Simulation summary

At the r2SCAN+rVV10 level, Na3Ce2ThTe6 (#12) shows a density of states at the Fermi level with spin-orbit coupling of 0.72 per eV per atom.

At the HSE06 level, SrAu4Ga2Sn (#166) shows a calculated electronic band gap of 0.00 eV.

At the r2SCAN level, TiPd6Al5 (#71) shows a σ_abs/V for a small spherical nanoparticle in water at λ = 400–700 nm of 25 μm²/μm³ and a σ_abs/V for a small spherical nanoparticle in water at λ = 700–1350 nm of 4.6 μm²/μm³.

At the r2SCAN shifted to the HSE06 gap level, CaTcO4Br (#12) shows a principal refractive index at 589 nm (51° from a) of 1.93, an index of refraction at 589 nm for light polarized 23° from the c-axis of 1.94 and a refractive index for 589 nm light polarised parallel to the b-axis of 1.96.

According to r2SCAN+rVV10, RbLiUTe3 (#11) has a density of states at the Fermi level with spin-orbit coupling of 0.49 per eV per atom.

At the HSE06 level, Ba2Mg12Si7 (#174) shows a calculated lowest direct bandgap of 0.22 eV, a calculated fundamental gap including spin–orbit effects of 0.18 eV and a calculated direct band gap with SOC of 0.22 eV.

At the r2SCAN level, Fe2Pt8Cu (#12) shows a minimum Fe–Pt interatomic distance of 2.63 Å and a minimum Pt–Cu interatomic distance of 2.68 Å.

According to r2SCAN, RuO2 (Pa-3) has a formation energy from the elements of -1.12 eV per atom. As measured, RuO2 (tetragonal, P42/mnm) has a formation enthalpy of -305 kJ/mol, or -1.054 eV/atom (298 K).

According to r2SCAN, Nd2W2O9 (#14) has a minimum W–O interatomic distance of 1.79 Å and a minimum Nd–O interatomic distance of 2.36 Å.

At the r2SCAN level, Ta2Mo2C3 (#12) shows a σ_abs/V for a small spherical nanoparticle in water at λ = 400–700 nm of 12 μm²/μm³ and a σ_abs/V for a small spherical nanoparticle in water at λ = 700–1350 nm of 4.3 μm²/μm³.

At the r2SCAN+U level, CaMo3(BO3)4 (C2) shows a ∂E_g/∂p of -3.8 meV/GPa, a calculated volume deformation potential of the band gap a_V of 0.60 eV, a calculated slope of the minimum direct gap vs. ln(V/V_0) of 0.42 eV, a d ln μ/d ln V of the magnetic moment μ of 0.10 and a bulk modulus of 158 GPa.

According to r2SCAN, Y5Ni2In4 (Pbam) has an Y 4d electron count per atom (filled states) of 2.1, a centre of gravity of the occupied Y 4d states with respect to the Fermi energy of -2.00 eV, a Ni 3d electron count per atom (filled states) of 8.9, a centre of gravity of the occupied Ni 3d states with respect to the Fermi energy of -1.88 eV, an In 5s electron count per atom (filled states) of 1.1 and a centre of gravity of the occupied In 5s states with respect to the Fermi energy of -5.87 eV.